DFT results

When Ga3BP4 (space group P-4m2) (+0.75% (001) biaxial strain) is calculated with OFR2, the volume is 17.9 Å³/atom. When AlB2N3 (space group I-4m2) (+0.75% (110) biaxial strain) is calculated with PBEsol+D3(BJ), the volume is 7.3 Å³/atom. We ran r2SCAN on GaAl6BN8 (space group F-43m) and found that its volume is 10.0 Å³/atom. When Li2ZnPbO4 (space group I-42m) is calculated with r2SCAN, the volume is 12.2 Å³/atom.